{"formula": "Al2NiCo", "sg": "P2_1, no. 4", "xc": "PET-OMat-S (machine-learned potential)", "remark": "without LO-TO splitting", "highest optical phonon frequency at Γ [cm-1]": 396}
{"formula": "ordered HfSn0.5Si0.5O4", "sg": "I-4m2, no. 119", "xc": "DFT-PBEsol", "volume [Å³ per atom]": 11.8}
{"formula": "Ga2InPAs2", "sg": "P3m1, no. 156", "xc": "HSEsol", "theoretical widest band gap in the vicinity of the Fermi level [eV]": 0.547, "theoretical HOMO-LUMO gap [eV]": 0.547}
{"formula": "SnNaSb", "sg": "P6_3mc, no. 186", "case": "Se_{Sb} defect, 1 in 8", "xc": "DFT-PBEsol", "remark": "doubtful", "substitution energy E_sub [eV]": -0.58}
{"formula": "HfTaSi", "sg": "Fmmm", "case": "(110) surface, 8.9 Å film", "xc": "DFT (LDA)", "density of states N(E) averaged over approximately E_F ± 0.2 eV [states/eV per atom]": 0.769}
{"formula": "NiPtGe", "sg": "Pmmn, no. 59", "case": "(100) face, 7.0 Å film", "xc": "DFT-r2SCAN", "remark": "doubtful: it includes the strain energy of another functional's geometry", "surface energy [J/m^2]": 1.26}
{"formula": "ordered Sc0.75In0.25N", "sg": "P4/mmm, no. 123", "case": "(110) face, 4.6 Å film", "xc": "HSE06+D3(BJ)-ATM", "theoretical band-gap energy [eV]": 1.88}
{"formula": "ZnCdMgO3", "sg": "Cmc2_1, no. 36", "xc": "DFT-PBE", "theoretical widest band gap in the vicinity of the Fermi level [eV]": 0.948, "theoretical HOMO-LUMO gap [eV]": 0.948}
{"formula": "Ga2AlAs3", "sg": "P3m1", "case": "(11-20) surface, 10.1 Å film", "xc": "PBE+D3", "remark": "doubtful: it includes the strain energy of another functional's geometry", "surface energy [J/m^2]": 0.82}
{"formula": "Ba2PCl", "sg": "R-3m, no. 166", "case": "(11-20) face, 6.9 Å film", "xc": "DFT-PBE", "EA [eV]": 2.32}
{"formula": "SnGeO4", "sg": "P-421m", "case": "(100) surface, 4.6 Å film", "xc": "rigid-ion Morse (force field)", "surface energy [J/m^2]": 1.91}
{"formula": "In2MgSe4", "sg": "R-3m, no. 166", "case": "nanosheet, 1 layer", "xc": "r2SCAN+D4", "EA [eV]": 4.33}
{"formula": "NiPtSi2", "sg": "Pmn2_1, no. 31", "xc": "DFT-PBE", "density of states N(E) averaged over approximately E_F ± 0.2 eV [states/eV per atom]": 0.293}
{"formula": "Cd3HgTeS3", "sg": "Cm", "xc": "DFT-PBEsol", "average distance from Te to its 4 nearest neighbors [Å]": 2.751, "average distance from S to its 4 nearest neighbors [Å]": 2.560}
{"formula": "ordered In0.5Ga0.5As", "sg": "P3m1, no. 156", "case": "(11-20) face, 8.4 Å film", "xc": "DFT-HSE06", "EA [eV]": 3.75}
{"formula": "MgGeNSb", "sg": "P3m1, no. 156", "case": "neutral V_{Ge} defect, 36-atom cell", "xc": "DFT-PBEsol", "remark": "doubtful: the result may have an error that comes from the set-up or the analysis", "average outward breathing displacement of the defect's nearest neighbours [Å]": 0.270}